DFT results

t-Hf₀.₅Zr₀.₅O₂:Ga (P42/nmc) with 12.5% Ga on the cation sublattice and 3.12% charge-compensating V_O on the O sublattice, epitaxially strained to the (111) plane of the polar phase at -2% biaxial strain, in its own lowest-energy orientation, single Hf₁₄Zr₁₄Ga₄O₆₂ SQS by PBEsol (remark: not checked against measurements; the tetragonal cell is distorted, and is tetragonal only on average) -> mean optical permittivity 5.21
(Al,Si):Hf₀.₅Zr₀.₅O₂, tetragonal P42/nmc, 6.25% Al plus 3.12% Si cation-site substitution with compensating vacancies on 1.56% of O sites, zero external stress, random alloy modelled by one Zr₁₅Hf₁₄Al₂SiO₆₃ SQS by PBEsol (remark: not checked against measurements; the tetragonal cell is distorted, and is tetragonal only on average) -> mean optical permittivity 5.13
6.25 cat.% Ce-doped tetragonal ZrO₂ (P42/nmc), dopants filling adjacent cation planes in turn normal to the polar-phase b axis, Zr₃₀Ce₂O₆₄ cell at its equilibrium lattice parameters by PBEsol (remark: not checked against measurements) -> mean optical permittivity 5.74
HfO₂ with the monoclinic P21/c structure and dual cation substitution by Al (3.12%) and Nb (3.12%), zero external stress, random alloy modelled by one Hf₃₀AlNbO₆₄ SQS by r2SCAN+rVV10 (remark: not checked against measurements) -> mean optical permittivity 4.61